- ClF3 adsorbed on Si(111), with one H on each top Si atom, coverage 0.87 per nm², intact: HSE06-D3//r2SCAN+rVV10 (remark: not checked against measurements; at best metastable, as a reacted form is lower in r2SCAN+rVV10) E_ads (negative for stable adsorption) -0.19 eV